Calculated properties

| crystal | symmetry | system | method | computed HOMO-LUMO energy gap ΔEHL [eV] |
|---|---|---|---|---|
| In7N2P3As2 | Cm | Sn substituting for As (site 1 of 2), 16.7% Sn | DFT-HSE06 | 0.000 |